At the r²SCAN+rVV10 level, Gd2H2ICl3 (P3m1) shows an electric field gradient Vzz at I of 12.6 ×10²¹ V/m², an electric field gradient asymmetry η at the iodine nucleus of 0.00, a modulus of the iodine nuclear quadrupole coupling e²Qq/h of 209 MHz and a highest-frequency I NQR line of 62.8 MHz. According to r²SCAN+U, iron orthotitanate (P21) has an electric field gradient Vzz at Ti of 3.11 ×10²¹ V/m², an electric field gradient asymmetry η at the titanium nucleus of 0.55, a modulus of the titanium nuclear quadrupole coupling e²Qq/h of 18.5 MHz and a highest-frequency Ti NQR line of 3.85 MHz.